First-principles data

Formula; Case; Method; Remark; Transition-state energy relative to that on the clean surface, both referenced to the gas phase [eV]
the reaction Ir(MeCp)(chd)* + O* → Ir(cyclo[CH2CHCHCHCHCH])(MeCp)* + OH* on Ir(211) precovered with 7.7 O per nm²; 1.82 nm² cell, chd: 1,3-cyclohexadiene; rev-vdW-DF2; "this method missed its lab check on clean surfaces' barriers; the barrier may be far too high, as the path may not begin at the reactant's lowest pose; it binds differently on the clean surface; the clean surface's cell may differ in width"; 3.46
the reaction WOF4* → WF4* + O* on Si-terminated tetragonal WSi2(112) precovered with 7.2 H per nm²; 1.24 nm² cell; rev-vdW-DF2; "this method missed its lab check on clean surfaces' barriers; DFT didn't follow the whole path; it binds differently on the clean surface; the clean surface's value is doubtful"; -0.13
H2* → 2 H* on Al/Co-terminated CoAl(110) with 7.7 Cl atoms per nm² preadsorbed; surface cell area 0.91 nm²; optB88-vdW//rev-vdW-DF2; "the same calculation in rev-vdW-DF2 missed its lab check on clean surfaces' barriers; the program warned about an electronic state; the clean surface's value is doubtful; it binds differently on the clean surface"; 1.19
reaction Ru(C2H5)Cp(CO)2* → Ru(C2H5)(CO)2* + (Cp)* on Ru(10-15) precovered with 8.9 CO per nm²; surface cell area 1.69 nm²; optB88-vdW//rev-vdW-DF2; "the same calculation in rev-vdW-DF2 missed its lab check on clean surfaces' barriers; the barrier may be far too high, as the path may not begin at the reactant's lowest pose; DFT didn't follow the whole path; it binds differently on the clean surface; the clean surface's value is doubtful"; 2.06
the reaction Si3H8* → SiH3SiHSiH3* + H* on Si-terminated MnP-type RhSi(011) (axes b < a < c) precovered with 4.4 PF3 per nm²; 1.58 nm² cell; rev-vdW-DF2; "this method missed its lab check on clean surfaces' barriers; the clean surface was searched harder than the layer; it binds differently on the clean surface"; 0.40
reaction SiCH3* → CH3* + Si* on Co/Si-terminated CoSi(100) precovered with 6.8 N per nm²; surface cell area 1.17 nm²; r2SCAN+rVV10//rev-vdW-DF2; "the same calculation in rev-vdW-DF2 missed its lab check on clean surfaces' barriers; the layer has a lower arrangement that the search missed; the surface itself rearranges; counts from the reactant's rearranged layer; may include a further rebuilding of the surface; the slab's lower magnetic state isn't used"; 0.05
conversion of adsorbed BH3 to adsorbed BH2 plus adsorbed hydrogen on Rh(211) covered beforehand by 1.7 hfac per nm²; 1.78 nm² cell, hfac: hexafluoroacetylacetonate; r2SCAN+rVV10//rev-vdW-DF2; "the same calculation in rev-vdW-DF2 missed its lab check on clean surfaces' barriers; the layer has a lower arrangement that the search missed; the search may have missed a lower arrangement of the layer; the slab's lower magnetic state isn't used; the clean surface's cell may differ in width"; 0.13
H-H bond scission in adsorbed H2 to give 2 H* on Mo(321) precovered by 10.8 O nm⁻²; surface cell area 1.11 nm²; optB88-vdW//rev-vdW-DF2; "the same calculation in rev-vdW-DF2 missed its lab check on clean surfaces' barriers; the clean surface's value is doubtful"; 0.08
the reaction RuCl4* + Al* → RuCl3* + AlCl* on Al-terminated RuAl(100) precovered with 14.9 Al per nm²; 1.07 nm² cell; RPBE//rev-vdW-DF2; "the layer is metastable; the clean surface's value is doubtful; the barrier may be too low, as DFT didn't follow the whole path; only an estimate, as no saddle converged; further bonds break past the saddle"; 0.45
Si2H6* → SiH3SiH2* + H* on δ-Ni2Si(100) (b < a < c), Ni-terminated, 13.4 Si nm⁻² precoverage; surface cell area 1.05 nm²; RPBE//rev-vdW-DF2; "the surface itself rearranges; it binds differently on the clean surface"; 2.90
elementary step AlCl3* → AlCl2* + Cl* on the Al/Sc-terminated Al3Sc(111) surface precovered by 2.5 acac nm⁻²; 2.03 nm² cell, acac: acetylacetonate; rev-vdW-DF2; "this method missed its lab check on clean surfaces' barriers; the barrier may be too high, as the path starts above the reactants' lowest state; the clean surface's cell may differ in width"; 0.40
the reaction Ti(N(CH3)2)2Cl2* → Ti(CH3NCH2)(N(CH3)2)Cl2* + H* on Si-terminated C54-TiSi2(111) precovered with 7.3 CH3 per nm²; 1.36 nm² cell; optB88-vdW//rev-vdW-DF2; "the same calculation in rev-vdW-DF2 missed its lab check on clean surfaces' barriers; the layer has a lower arrangement that the search missed; the surface itself rearranges; counts from the reactant's rearranged layer; may include a further rebuilding of the surface; it binds differently on the clean surface"; 1.38
surface step SiH4* + Cl* → SiH3* + HCl* on the Si-terminated TaSi2(10-12) surface carrying 9.2 preadsorbed Cl per nm²; surface cell area 1.53 nm²; RPBE//rev-vdW-DF2; "the layer has a lower arrangement that the search missed; the barrier may be too high, as the path starts above the reactants' lowest state; the surface itself rearranges; the layer rearranges into a higher form than its reference, and a lower one may exist; may include a further rebuilding of the surface; the layer is metastable; only an estimate, as no saddle converged; it binds differently on the clean surface; the clean surface's value is doubtful"; 4.33
the reaction Ti(N(CH3)2)2Cl2* → Ti(N(CH3)2)2Cl* + Cl* on Al-terminated γ-TiAl(110) precovered with 3.7 N(CH3)2 per nm²; 1.37 nm² cell; r2SCAN+rVV10//rev-vdW-DF2; "the same calculation in rev-vdW-DF2 missed its lab check on clean surfaces' barriers; the energy of spin polarization is rev-vdW-DF2's; the program warned about an electronic state; the layer rearranges into a higher form than its reference, and a lower one may exist; the slab's lower magnetic state isn't used; it binds differently on the clean surface"; 2.40
surface reaction Co(CO)3(NO)(a) → Co(CO)3(a) + NO(a) on Si-terminated CoSi2(111) with I preadsorbed at 5.4 atoms nm⁻²; surface cell area 1.12 nm²; rev-vdW-DF2; "this method missed its lab check on clean surfaces' barriers; the clean surface's value is doubtful; only an estimate, as no saddle converged"; 0.85
splitting of Pt(CO)* into Pt* and CO* on Si-terminated PtSi(011), indexed with b < a < c, precovered by 15.8 Si per square nanometre; surface cell area 1.58 nm²; r2SCAN+rVV10//rev-vdW-DF2; "the same calculation in rev-vdW-DF2 missed its lab check on clean surfaces' barriers; the search may have missed a lower arrangement of the layer"; -0.98
the reaction H2* → 2 H* on Al-terminated Al3Ta(110) precovered with 8.6 CH3 per nm²; 1.4 nm² cell; r2SCAN+rVV10//rev-vdW-DF2; "the same calculation in rev-vdW-DF2 missed its lab check on clean surfaces' barriers; the layer has a lower arrangement that the search missed; the saddle is mainly another motion than the bond's breaking; it binds differently on the clean surface"; -0.30
the reaction Ni(Me-amd)2* → Ni(CH3NC(CH3)NCH2)(Me-amd)* + H* on Al/Ni-terminated NiAl(110) precovered with 2.4 Me-amd per nm²; 1.64 nm² cell, Me-amd: N,N'-dimethylacetamidinate; r2SCAN+rVV10//rev-vdW-DF2; "the same calculation in rev-vdW-DF2 missed its lab check on clean surfaces' barriers; it binds differently on the clean surface"; 1.59
H loss from adsorbed SiH3Cl to give SiH2Cl* and H* on the Ni/Si termination of NiSi(111) after preadsorption of 1.7 CH2CHCH2/nm²; surface cell area 1.16 nm²; RPBE//rev-vdW-DF2; "the barrier may be too low, as DFT didn't follow the whole path; it binds differently on the clean surface; the clean surface's value is doubtful"; -0.19
bond scission SiHCl3* → SiCl3* + H* on Ru/Si-terminated CsCl-structure RuSi(110) bearing 3.1 coadsorbed PF3 per nm²; surface cell area 0.97 nm²; r2SCAN+rVV10//rev-vdW-DF2; "the same calculation in rev-vdW-DF2 missed its lab check on clean surfaces' barriers; the clean surface's value is doubtful"; 0.12
the reaction TiI4* → TiI3* + I* on Al-terminated Al3Ti(110) precovered with 3.6 CH3CH(CH2)CH3 per nm²; 1.4 nm² cell; optB88-vdW//rev-vdW-DF2; "the same calculation in rev-vdW-DF2 missed its lab check on clean surfaces' barriers; it binds differently on the clean surface"; 2.25
the reaction Si2H6* → SiH3SiH2* + H* on Si-terminated IrSi(011) (axes b < a < c) precovered with 7.6 Si per nm²; 1.57 nm² cell; rev-vdW-DF2; "this method missed its lab check on clean surfaces' barriers; it binds differently on the clean surface"; -0.09